At the HSE06 level, VTiO4 in P21/m shows a smallest interatomic separation of 1.669 angstrom.

At the LDA level, Al3PdY3Si2(10-10) surface in P-62m (11.8 Å thin film) (remark: doubtful: it includes the strain energy of another functional's geometry) shows a surface formation energy of 1.54 J m-2.

At the PET-OMat-S (machine-learned potential) level, a neutral V_Ag center (6-fold site) in In3Ag8Sr3 in C2/m (28-atom supercell, elemental reference states) shows an energy of formation of 0.47 eV.

According to HSE06, NiRu2Hf3(110) surface in P4/mmm (6.8 Å thin film) has a mean density of states in a window of roughly ±0.2 eV centred on E_F of 0.486 states/eV per atom.